Computed values

InGaZnO4 quenched into the amorphous state at 270 K ps⁻¹, O atom (bonded to 2 In and 2 Zn; 3.83 Å from the defect) at an O vacancy holding one H (charge +1; as H on metal; the missing O was bonded to 1 In, 1 Ga and 2 Zn; nearest metals Zn at 1.6 Å, In at 2.2 Å, Zn at 2.6 Å, Ga at 3.1 Å and In at 3.4 Å) / HSE06 on r2SCAN geometries (remark: such values missed their lab check; a learned potential made the glass; includes a lasting rearrangement of the glass; the sign means little, as η is near 1) / ¹⁷O C_Q: -3.02 MHz